Calculated properties

Compound	Case	Theory	Remark	log10 of the pre-exponential factor in s⁻¹ at 25 °C, including the zero-point contribution	log10 of the first-order rate constant in s⁻¹ at 400 °C for a molecule adjacent to the bond	log10 of the reaction rate per bond in s⁻¹ at 400 °C, in equilibrium with the gas at 1 bar	log10 of the pre-exponential factor in s⁻¹ at 400 °C, including the zero-point contribution	log10 of the first-order rate constant in s⁻¹ at 900 °C for a molecule adjacent to the bond	log10 of the reaction rate per bond in s⁻¹ at 900 °C, in equilibrium with the gas at 1 bar
hydrogenated amorphous silicon carbide (SiC:H) with 42% H (modelled as Si40C44H60)	reaction Si-Si + H2S → Si-SH + H-Si of one molecule with one Si-Si bond, at one 2.39 Å bond picked as typical, with the attacked Si bonded to 1 H, 2 C and 1 Si, and the leaving Si to 2 C and 2 Si at angles of 95°, 115° and 130° to the bond	transition-state theory on r2SCAN+rVV10	not checked against measurements; the glass is a bond-switching model; other bonds change too; no tunnelling or back reaction	14.4	-5.9	-17.3	13.6	2.2	-7.6